First-principles data

We ran MGGAC on infinite-layer SrCuO2 (space group P4/mmm) (+3.6% uniaxial strain along [110]) and found that its electronic DOS in a window of about ±0.2 eV centered on the Fermi energy is 0.185 states/eV per atom and its mean Fermi speed is 6.560 10⁵ m/s.
When TiO (space group P-62m) is calculated with HSE06 hybrid DFT, the electronic DOS in a window of about ±0.2 eV centered on the Fermi energy is 0.055 states/eV per atom.